Computed values

According to LAK on r2SCAN geometries, a Ga atom (bonded to 4 O; 3.78 Å from the defect) at interstitial H (charge +1; as a hydroxyl; nearest metals In at 2.6 Å, Zn at 2.7 Å, Zn at 2.7 Å, Zn at 2.7 Å and Ga at 3.3 Å) in amorphous InGaZnO4 of low density (5.24 g/cm³) (remark: such values missed their lab check; a learned potential made the glass) has a ⁷¹Ga C_Q of 13.7 MHz.